Simulation summary

According to RPA@PBEsol//r²SCAN+rVV10, AlCl3 adsorbed on α-quartz SiO2(10-10) with 7.6 vicinal silanols per nm² (adsorbed without dissociation, 0.76/nm²) (remark: not checked against measurements; counts from the monomer, though the vapour can be largely dimers) has an electronic adsorption energy ΔE_ads, exothermic negative of -1.55 eV.

According to r²SCAN+rVV10//rev-vdW-DF2, HCOOH adsorbed on Ru(0001) precovered with 1.9 (EtCp) per nm² (1.59 nm² cell) (remark: the same calculation in rev-vdW-DF2 missed its lab check on clean surfaces) has an adsorbate binding energy (negative = attractive) of -0.92 eV.

According to RPBE-D3//r²SCAN+rVV10, adsorbed OH on Si(110):H with every surface Si site bearing one H (adsorbed without dissociation, 0.80/nm²) (remark: not checked against measurements; a bond of the surface opens) has an electronic adsorption energy ΔE_ads, exothermic negative of -2.14 eV.

According to rev-vdW-DF2, adsorbed Si2H6 on Ir(111) with preadsorbed F at 11.6 atoms/nm² (cell cross-section 1.03 nm^2) (remark: this method missed its lab check on clean surfaces; a pose with a barely broken bond is lower; an adsorbate has partly split; an adsorbed state may be short-lived; it may split as it lands) has an adsorbate binding energy (negative = attractive) of -3.58 eV.

According to r²SCAN+rVV10, atomic Br adsorbed on fluorinated monoclinic HfO2(-111), with 18.3 F per nm² (coverage 0.76 per nm²) (remark: not checked against measurements; the surface is metastable, as it has a lower form; a bond of the surface opens) has an electronic adsorption energy ΔE_ads, exothermic negative of -0.43 eV and a ΔE_ads relative to ½ Br2(g) of 0.74 eV.

At the rev-vdW-DF2//r²SCAN+rVV10 level, MnCp2 adsorbed on hydroxylated α-Al2O3(0001), with 15.3 bridging OH per nm² (coverage 0.73 per nm², intact) (remark: not checked against measurements) shows an electronic adsorption energy ΔE_ads, exothermic negative of -0.63 eV.

According to optB88-vdW//rev-vdW-DF2, CH4 adsorbed on Al-terminated θ-CuAl2(001) (remark: the same calculation in rev-vdW-DF2 missed its lab check) has an adsorbate binding energy (negative = attractive) of -0.15 eV.

At the r²SCAN+rVV10 level, SiH3(NMe2) adsorbed on chlorinated rutile TiO2(110), with 2.6 terminal Cl and 2.6 bridging Cl per nm² (adsorbed without dissociation, 0.87/nm²) (remark: not checked against measurements; depends on the slab's thickness; at best metastable, as a reacted form is lower in r2SCAN+rVV10) shows an electronic adsorption energy ΔE_ads, exothermic negative of -0.95 eV.

At the rev-vdW-DF2 level, CH3Br adsorbed on the Mo(321) surface (remark: this method missed its lab check) shows an adsorbate binding energy (negative = attractive) of -1.03 eV and a ΔEf (vs. CH4(g), HBr(g), H2(g)) of -0.27 eV.

According to r²SCAN+rVV10, HfCl4 adsorbed on bare monoclinic ZrO2(-111) (coverage 0.75 per nm², intact) (remark: not checked against measurements; partly dissociated, with a bond stretched by over 18%) has an electronic adsorption energy ΔE_ads, exothermic negative of -3.42 eV.

According to r²SCAN+rVV10, TaCl5 adsorbed on the clean, buckled-dimer Ge(100)-p(2×2) surface (adsorbed without dissociation, 0.78/nm²) (remark: this method missed its lab check) has an electronic adsorption energy ΔE_ads, exothermic negative of -1.77 eV.